PBEsol predicts that a film with its surfaces parallel to the (101) planes of TaRu<sub>3</sub>Ge<sub>2</sub> (about 11 Å thick (on the ordered crystal's own axes), with Pt for the outermost Ru) has a ⟨d<sub>NN</sub>⟩ of 2.549 Å, a geometric thickness (center to center of the outermost atoms) of 10.63 Å and a first-neighbor distance from a substitutional site to the film's host atoms of 2.530 Å.
HSE06+D3 predicts that a 2D sheet of Mo<sub>2</sub>SeS<sub>3</sub> (Pm) (3 layers) has a ⟨d<sub>NN</sub>⟩ of 2.401 Å, a geometric thickness (center to center of the outermost atoms) of 15.94 Å and a mean interlayer spacing ⟨d⟩ of 6.346 Å.
r2SCAN gives the (001) surface of CaGa2Al (Pnma) (11.2 Å film) a ⟨d<sub>NN</sub>⟩ of 2.682 Å, a distance between the top and bottom atomic planes of the slab of 9.375 Å and a min. internuclear distance of 2.521 Å.
r2SCAN gives the (100) facet of PtCu<sub>3</sub> (I4/mmm) (9.3 Å film) a ⟨d<sub>NN</sub>⟩ of 2.554 Å, a distance between the top and bottom atomic planes of the slab of 7.398 Å and a min. internuclear distance of 2.531 Å.
r2SCAN gives the (100) facet of ZrS (P4/nmm) (8.9 Å film) a ⟨d<sub>NN</sub>⟩ of 2.552 Å, a distance between the top and bottom atomic planes of the slab of 7.561 Å and a min. internuclear distance of 2.497 Å.
PBEsol predicts that the (100) facet of Ru<sub>6</sub>Pt (C2/m) (13.3 Å film) has a ⟨d<sub>NN</sub>⟩ of 2.596 Å, a distance between the top and bottom atomic planes of the slab of 12.45 Å and a min. internuclear distance of 2.531 Å.
r2SCAN gives the (110) facet of HfRhCuAl (F-43m) (8.8 Å film) a ⟨d<sub>NN</sub>⟩ of 2.610 Å, a distance between the top and bottom atomic planes of the slab of 6.788 Å and a min. internuclear distance of 2.571 Å.
r2SCAN gives the (100) facet of LaCu<sub>2</sub>P<sub>2</sub> (I4/mmm) (11.6 Å film) a ⟨d<sub>NN</sub>⟩ of 2.423 Å, a distance between the top and bottom atomic planes of the slab of 9.897 Å and a min. internuclear distance of 2.212 Å.